DFT results

formula; system; method; remark; result
fragmentation of adsorbed SiHCH3 into CH3 and SiH adspecies on Si-terminated NbSi2(10-12); -; r²SCAN+rVV10//rev-vdW-DF2; not checked against measurements; energy change of the surface reaction, each species adsorbed on its own -0.22 eV
O-vacancy defect near the interface between Al2O3 and GaN(0001); 2.7 Å into amorphous Al2O3 from interface 1 (Ga face, (0001), of GaN), site bonded to 3 Al; r2SCAN meta-GGA; "one site in one model; one charge is only metastable; includes a wider rearrangement of the stack; the carrier is trapped on other atoms nearby; not converged with the cell's size; a lower structure may be missing; the same calculation in HSE06 missed its lab check"; Et − Ev (+2/+1), GaN 3.29 eV
gaseous Rh(iPr-amd); name: (N,N'-diisopropylacetamidinato)rhodium; ωB97M-V//ωB97X-D3(BJ); "a ground state's spin is unsure; spin-contaminated"; multiplicity of the most stable spin state 1
HiPr-amd adsorbed on Co(0001); HiPr-amd: N,N'-diisopropylacetamidine; detailed balance with unit sticking on optB88-vdW//rev-vdW-DF2; the same calculation in rev-vdW-DF2 missed its lab check on binding energies; "log10 k_des(200 °C) in s⁻¹ 4.3; log10 k_des(300 °C) in s⁻¹ 7.1; log10 k_des(400 °C) in s⁻¹ 9.1"
unimolecular decomposition of RuF(CO)(g) to Ru(CO)(g) and F(g); -; B2GP-PLYP-D3(BJ)//ωB97X-D3(BJ); not checked against measurements; ΔE_diss(0 K) 4.21 eV
a-InGaZnO4 obtained at a quenching rate of 3 K ps⁻¹; "In atom (bonded to 5 O; 2.50 Å from the defect) (the lower in coupling of 2 such) at an O vacancy holding two H (charge +2; as one H on metal and a hydroxyl; the missing O was bonded to 2 In and 1 Zn; nearest metals In at 2.1 Å, Zn at 2.1 Å, In at 2.2 Å, Ga at 2.9 Å and Zn at 3.4 Å)"; LAK on r²SCAN geometries; "such values missed their lab check, which had only other elements; a learned potential made the glass"; ¹¹⁵In quadrupole coupling C_Q (eQV_zz/h) 350 MHz
AlMe2(OiPr) adsorbed on bare rutile TiO2(110); coverage 0.87 × 10¹⁴ cm⁻², molecular state; HSE06-D3//r²SCAN+rVV10; "not checked against measurements; depends on the slab's thickness; counts from the monomer, though the vapour can be largely dimers; at best metastable, as a reacted form is lower in r2SCAN+rVV10"; adsorption energy, defined as E(adsorbate/surface) − E(surface) − E(free adsorbate) -2.93 eV
gas-phase reaction MoOF4 + B(OH)(OSiH3)2 → MoO(OB(OSiH3)2)F3 + HF; "second reactant: a molecular model of boron's hydroxyl; surface modeled: silica"; ωB97M-V//ωB97X-D3(BJ); "not checked against measurements; the new group bends back onto the metal, which a surface may not allow"; "enthalpy change of the reaction at 298 K 8.0 kJ/mol; Gibbs free energy of reaction at 100 °C and 1 bar 20.7 kJ/mol; Gibbs free energy of reaction at 200 °C and 1 bar 25.1 kJ/mol; Gibbs free energy of reaction at 300 °C and 1 bar 29.4 kJ/mol; Gibbs free energy of reaction at 400 °C and 1 bar 33.8 kJ/mol"
vacancy-compensated Mg-doped HfO2 (monoclinic, P21/c) with 9.38% Mg on cation sites and 4.69% vacancies on O sites; σ = 0, single SQS configuration, Hf29Mg3O61; r²SCAN+rVV10; not checked against measurements; one third of the trace of the optical dielectric tensor 4.37
germanium; native Ge interstitial, spin state with total moment 0 μB for defect charge +2 and 1 μB for defect charge +1; DD-r²SCAN; "one charge is never the lowest (negative U); one vibration describes it poorly; from an extrapolated curve; such barriers missed their lab check, and real ones can be far lower"; height of the crossing point above the initial-state minimum in the configuration coordinate diagram, electron capture at q = +2 0.15 eV
otherwise H-covered Si(001)-2×1; reaction SiH3Cl(g) → SiH3* + Cl* (dissociative adsorption) at the two atoms of one dimer (bare Ge and bare Ge), 2.36 nm² cell; r²SCAN+rVV10; -; "R(Si-Ge) in the transition-state geometry, new bond 2.83 angstrom; R(Cl-Ge) in the transition-state geometry, new bond 2.43 angstrom; TS bond length of the Si–Cl bond that is cleaved 2.29 angstrom; lower bound on the imaginary vibrational wavenumber of the transition state 156 1/cm"
unpassivated β-Si3N4 (0001) surface; etch step SF4(g) → 3 F (each on 1 Si) + SF (on 1 N), with the surface's Si-N parted (SF4 breaking its S-F bond), simulation box with 1.50 nm² in-plane area; r²SCAN+rVV10; "not checked against measurements; no saddle was found; the surface is metastable, as it has a lower form"; kinetic barrier from the starting point of the reaction pathway 0.00 eV
amorphous oxide with a metal composition of In:Ga:Zn = 1:3:6; "Ga atom (bonded to 4 O; 2.26 Å from the defect) at an O vacancy (charge +2; the missing O was bonded to 1 In, 1 Ga and 1 Zn; nearest metals Ga at 2.3 Å, Zn at 2.4 Å, In at 2.5 Å, Ga at 2.7 Å and Zn at 3.2 Å)"; r2SCAN meta-GGA; "such values missed their lab check; a learned potential made the glass"; "quadrupole interaction constant C_Q of the ⁷¹Ga nucleus 14.5 MHz; quadrupolar asymmetry parameter ηQ 0.66"
regular Al-O bond near the interface of Al2O3 on Al0.25Ga0.75N(0001); 1.6 Å into the amorphous Al2O3 from interface 1, the Ga face, (0001), of Al0.25Ga0.75N against Al2O3, total charge 0, reaction: among the atoms of Al-O + H2O, a step that breaks Ga-O, O-Al, O-Al, Al-O and O-H and forms Ga-O, Al-O, O-H, O-Al, Al-O, Al-O and Al-O; RPBE; "one path at one site in one model; not checked against measurements"; energy of reaction (final minus initial state) -0.68 eV
La interstitial in amorphous SiOCN with an H content of 11%; charge state q = +2, electron chemical potential at midgap, average over the cells' most stable sites; HSE06 on r²SCAN geometries; "not checked against measurements; the glass is a bond-switching model; charge or spin leaves the guest in some cells"; solution energy relative to an isolated La atom -4.01 eV
gas-phase DI channel e⁻ + TeH(CF3) → 2e⁻ + Te(CF3)⁺ + H; -; PBE0-D3(BJ)//ωB97X-D3(BJ); not checked against measurements; reaction threshold energy from thermochemistry at 0 K 11.86 eV
molecular N2 at an interstitial site in a-Ga-Zn-O (Ga:Zn atomic ratio 1:5); adjacent to a void, where the charge 0 state is an N2 molecule with no metal bound to either N, Fermi energy at the conduction band edge, relative to gaseous N2; HSE06 (relaxed in HSE06); "a learned potential made the glass; not checked against measurements; without dispersion; one site in one model"; energy required to form the defect in charge state 0 1.43 eV
near-interface Fe_Ga in a-SiO2/a-InGaZnO4 (model 2); in the amorphous InGaZnO4, 4.1 Å away from interface 1; HSE06 hybrid DFT; "one site in one model; shallow levels aren't counted"; "energetically favored charge state with the Fermi level at the top of the valence band of amorphous InGaZnO4 1 e; charge state of lowest formation energy at the conduction band minimum of amorphous InGaZnO4 0.00 e"
the gas-phase ion-pair formation e⁻ + GeMe3(NC4H8) → GeMe2(NC4H8)⁺ + CH3⁻ + e⁻; ligand: pyrrolidino; B2GP-PLYP-D3(BJ)//ωB97X-D3(BJ); not checked against measurements; reaction threshold energy from thermochemistry at 0 K 8.81 eV
amorphous AlOF model; ligand transfer F* + AlCl(CH3)2 → CH3* + AlFCl(CH3), which hands CH3 to a top Al atom (originally bonded to 4 F and 2 O), periodic surface cell, 1.39 nm² in area; ωB97M-V//r²SCAN+rVV10; "r2SCAN+rVV10 missed its lab check on barriers; a higher saddle may lie on the way; a lower path may exist; one site of one small amorphous model; other bonds change too; the barrier may be largely the molecule's release from another site; the starting site has a lower form"; activation barrier relative to the adsorbed state 1.99 eV
bare monoclinic HfO2(-111); ordered monolayer of the alcohol C12H26O (R-OH → RO* + H*, R = dodecyl, H* on a surface anion), 4.58 molecules per nm², 2 per cell; rev-vdW-DF2; "this kind of calculation missed its lab check; such tilts were far too large; protons moved, so the layer isn't quite the equation's product"; mean polar angle of the tail axes w.r.t. the surface normal 41 degrees
amorphous In-Ga-Zn oxide (In:Ga:Zn = 4:2:3); O atom (neighbours In at 2.07 Å (which has 5 O), In at 2.13 Å (5 O), In at 2.16 Å (6 O)), defect-free, quenched sample 3, rearranged to a lower form, 1 eV broadening, energy scale calibrated to ZnO's measured peak; r²SCAN with a full core hole; "such values missed their lab check; a learned potential made the glass"; "onset energy of the oxygen K-edge NEXAFS spectrum at the 0.25 Mb level 531.10 eV; intensity-weighted mean energy of the O K-edge absorption (528–548 eV) 538.23 eV; energy position of peak 1 of 3 in the O K-edge X-ray absorption near-edge structure 532.7 eV; energy position of oxygen K-edge XANES peak 2 of 3 540.6 eV; O K-edge absorption peak energy (3rd of 3 peaks) 546.6 eV"
amorphous SiO2 with 4.1 OH per nm²; "HfI4 adsorbed on a full inhibitor layer of trimethoxy(propyl)silane (bound by Si(nPr)(OMe)3 + H* → SiC5H13O2* + CH4O; 2.8 per nm²), 1.45 nm² cell"; rev-vdW-DF2//r²SCAN+rVV10; "not checked against measurements; one patch of a glass that a learned potential made; the slab has a lower form"; molecular adsorption energy (negative if bound) -0.45 eV
gas-phase dissociative electron attachment e⁻ + SiF(OMe)3 → Si(OMe)3⁻ + F; -; ωB97M-V//ωB97X-D3(BJ); not checked against measurements; reaction threshold energy from thermochemistry at 0 K 5.57 eV